At the LAK ΔSCF on r2SCAN geometries level, an O atom (of a hydroxyl; neighbours Ga at 1.88 Å (which has 4 O), In at 2.15 Å (5 O); H at 0.993 Å; 0.99 Å from the defect) at an O vacancy holding two H (charge +2; as one H on metal and a hydroxyl; the missing O was bonded to 2 In and 2 Zn; nearest metals Zn at 1.9 Å, Zn at 2.0 Å, In at 2.3 Å, In at 2.7 Å and Ga at 3.5 Å) in amorphous InGaZnO4 of low density (5.24 g/cm³) (remark: a learned potential made the glass; without the cell's charged background, about 0.2 eV higher per unit of positive charge) shows an O 1s BE shift vs. mean O BE of the defect-free film of 1.22 eV.
According to PBEsol ΔSCF on r2SCAN+rVV10 geometries, an O atom (bonded to C, and to Ta of the surface; accepting an H bond from O) of intact adsorbed hexafluoroacetylacetone (enol) on bare, distorted (100) surface of cubic TaN (coverage 0.65 per nm²) (remark: not checked against measurements; the thin slab distorts; the surface is metastable, as it has a lower form; the slab is probably too thin, so it may be 0.4 eV off) has a core-level O 1s binding-energy shift (relative to O bonded to C in gaseous Hhfac, after adding the adsorbate-free surface's work function) of -3.43 eV.
At the r2SCAN ΔSCF level, the oxygen self-interstitial in monoclinic zirconium dioxide (charge -2, atom: O with 3 Zr at 2.09 to 2.20 Å and 5 O at 2.36 to 2.62 Å, part of the defect) (remark: such values missed their lab check) shows an O 1s XPS chemical shift vs. the mean of all oxygen sites in the defect-free crystal of -1.33 eV, an O 1s initial-state CLS vs. site-averaged O in the defect-free host of -1.15 eV and a final-state term of the O 1s CLS (referenced to the mean of all O sites in the defect-free bulk) of -0.18 eV.
According to LAK ΔSCF on r2SCAN geometries, an O atom (bonded to 2 Al at 1.82 to 2.02 Å and 1 Ti at 1.86 Å; bonded to the added Al; 2.0 Å into the amorphous Al2O3 from the electrode's outer plane) at Al on Ti's site (2.0 Å into the amorphous Al2O3 from the electrode's outer plane) in a stack of amorphous Al2O3 between TiN(001) electrodes with 5.2 more O per nm² (remark: atoms' shifts narrowly missed their lab check; one small model of the interface; the stack has a lower, rebuilt form; includes a wider rearrangement of the stack; atoms move off their sites; the shift's zero is unsure by a few tenths of an eV) has an O 1s XPS peak shift toward higher binding energy relative to the mean line of defect-free a-Al₂O₃ at 3–5.5 Å from the metal of -0.42 eV.
According to PBEsol ΔSCF on r2SCAN geometries, an O atom (bonded to 3 Ti at 2.05 to 2.36 Å and 1 Hf at 2.08 Å; 2.1 Å from the defect's centre; 1.3 Å outside the electrode's outer plane that the polarization points towards) at interstitial H (2.5 Å into the orthorhombic Hf0.5Zr0.5O2 from the electrode's outer plane that the polarization points towards) in a stack of TiN(111)/orthorhombic Hf₀.₅Zr₀.₅O₂/TiN(111) stack with 5.6 additional O atoms per nm² (remark: atoms' shifts narrowly missed their lab check; one small model of the interface; the oxide has a head-to-head domain wall; the shift's zero is unsure by a few tenths of an eV) has a core-level O 1s binding-energy shift (relative to the mean line 3 to 5.5 Å from the metal in the orthorhombic Hf0.5Zr0.5O2 without the defect) of -0.28 eV, an initial-state part of the O 1s shift (relative to the mean line 3 to 5.5 Å from the metal in the orthorhombic Hf0.5Zr0.5O2 without the defect) of 0.23 eV and a final-state (screening) part of the O 1s shift (relative to the mean line 3 to 5.5 Å from the metal in the orthorhombic Hf0.5Zr0.5O2 without the defect) of -0.51 eV.
At the r2SCAN ΔSCF level, an O atom (of a hydroxyl; neighbours Zn at 1.99 Å (which has 4 O), Zn at 2.01 Å (4 O), Zn at 2.02 Å (4 O); H at 0.995 Å; 1.0 Å from the defect) at interstitial H (charge +1; as a hydroxyl; nearest metals Zn at 2.5 Å, Zn at 2.5 Å, Zn at 2.5 Å, Zn at 2.6 Å and Zn at 2.7 Å) in indium zinc oxide (amorphous, 1 In per 3 Zn) (remark: a learned potential made the glass; without the cell's charged background, about 0.2 eV higher per unit of positive charge) shows an O 1s BE shift vs. mean O BE of the defect-free film of 1.68 eV.
At the r2SCAN ΔSCF level, an O atom (of a hydroxyl; neighbours In at 2.17 Å (which has 5 O), In at 2.19 Å (6 O); H at 0.991 Å; 0.99 Å from the defect) at interstitial H (charge +1; as a hydroxyl; nearest metals In at 2.4 Å, In at 2.7 Å, In at 2.8 Å, In at 2.9 Å and In at 3.3 Å) in indium zinc oxide (amorphous, 2 In per 1 Zn) (remark: a learned potential made the glass; without the cell's charged background, about 0.2 eV higher per unit of positive charge) shows an O 1s BE shift vs. mean O BE of the defect-free film of 0.94 eV.
At the PBEsol ΔSCF on r2SCAN geometries level, indium substituting for zinc complexed with a zinc vacancy defect in zinc oxide (charge -1, atom: O with 2 Zn at 1.91 Å and 1 In at 1.99 Å, 2.0 Å from the defect) (remark: such values missed their lab check) shows an O 1s binding energy shift with respect to the pristine bulk of -0.92 eV.